First-principles data

orthorhombic VRu<sub>3</sub> [Imm2, #44] by r²SCAN => theoretical density 10.92 g/cm³, mean nearest-neighbour distance 2.624 Å, unit cell dimension a 2.702 Å, b 8.550 Å, c 4.663 Å, average distance from the V site to its 12 nearest neighbors 2.670 Å
Sr3TiGeO7 [I4mm] by HSE => theoretical density 5.495 g/cm³, mean nearest-neighbour distance 2.072 Å, unit cell dimension a 3.866 Å, c 20.03 Å, average distance from the Ge site to its 6 nearest neighbors 1.913 Å
orthorhombic Sn<sub>3</sub>SiO [Cmcm, #63] by r²SCAN => theoretical density 6.477 g/cm³, mean nearest-neighbour distance 2.545 Å, unit cell dimension a 3.874 Å, b 11.77 Å, c 9.003 Å, average distance from the Sn site to its 2 nearest neighbors 2.547 Å
trigonal FrAg<sub>3</sub>S<sub>2</sub> [P-3m1, #164] by GGA-PBEsol => theoretical density 5.464 g/cm³, mean nearest-neighbour distance 2.580 Å, unit cell dimension a 5.836 Å, c 6.292 Å, average distance from the Ag site to its 2 nearest neighbors 2.359 Å
tetragonal MgZn<sub>2</sub>Se<sub>3</sub> [I-4m2, #119] by GGA-PBEsol => theoretical density 4.589 g/cm³, mean nearest-neighbour distance 2.470 Å, unit cell dimension a 4.049 Å, c 17.30 Å, average distance from the Se site to its 4 nearest neighbors 2.486 Å
Sn3HgS4 [P-43m] by r²SCAN => theoretical density 4.445 g/cm³, mean nearest-neighbour distance 2.678 Å, unit cell dimension a 6.349 Å, average distance from the Sn site to its 4 nearest neighbors 2.801 Å
cubic perovskite SrNbO<sub>3</sub> [Pm-3m, #221], +1% biaxial strain parallel to (001) by r²SCAN => theoretical density 5.682 g/cm³, mean nearest-neighbour distance 2.191 Å, shortest O–X distance (X in the first shell) 2.007 Å, maximum distance from O to its first-shell neighbors 2.040 Å, relative change in the (001) interplanar spacing -0.617 %
LaCeCu2Si2 [P-3m1] by GGA-PBEsol => theoretical density 6.455 g/cm³, mean nearest-neighbour distance 2.629 Å, unit cell dimension a 4.135 Å, c 8.030 Å, average distance from the Ce site to its 12 nearest neighbors 3.049 Å
rhombohedral Ge<sub>4</sub>SO<sub>7</sub> [R3, #146] by GGA-PBEsol => theoretical density 6.038 g/cm³, mean nearest-neighbour distance 1.940 Å, unit cell dimension a 7.288 Å, c 7.795 Å, average distance from the Ge site to its 7 nearest neighbors 2.140 Å
Li4CoN2 [Immm] by r²SCAN => theoretical density 2.170 g/cm³, mean nearest-neighbour distance 1.922 Å, unit cell dimension a 3.431 Å, b 5.132 Å
TiCr2NbO8 [C222] by r²SCAN => theoretical density 4.506 g/cm³, mean nearest-neighbour distance 1.928 Å, unit cell dimension a 5.381 Å, b 9.507 Å, c 5.370 Å, average distance from the Cr site to its 6 nearest neighbors 1.949 Å
tetragonal Sr<sub>2</sub>HgSn [P4/mmm, #123], P4/mmm configuration, 33% heteroatomic pairs by r²SCAN => theoretical density 6.388 g/cm³, mean nearest-neighbour distance 3.456 Å
tetragonal Nb<sub>4</sub>TiC<sub>4</sub> [I4/m, #87] by r²SCAN => theoretical density 7.029 g/cm³, mean nearest-neighbour distance 2.094 Å, unit cell dimension a 7.020 Å, c 4.482 Å, average distance from the Ti site to its 4 nearest neighbors 2.181 Å
CaHgAs [P63/mmc] by GGA-PBEsol => theoretical density 7.384 g/cm³, mean nearest-neighbour distance 2.935 Å, unit cell dimension a 4.775 Å, c 7.189 Å, average distance from the Hg site to its 3 nearest neighbors 2.757 Å
orthorhombic Na<sub>2</sub>CdPb [Cmcm, #63] by GGA-PBEsol => theoretical density 5.405 g/cm³, mean nearest-neighbour distance 3.086 Å, unit cell dimension a 9.666 Å, b 7.956 Å, c 5.842 Å, average distance from the Na site to its 15 nearest neighbors 3.626 Å
orthorhombic Ba<sub>2</sub>AlP<sub>2</sub> [Cmc2<sub>1</sub>, #36] by r²SCAN => theoretical density 3.940 g/cm³, mean nearest-neighbour distance 2.714 Å, unit cell dimension a 4.202 Å, b 15.82 Å, c 9.222 Å, average distance from the Al site to its 3 nearest neighbors 2.390 Å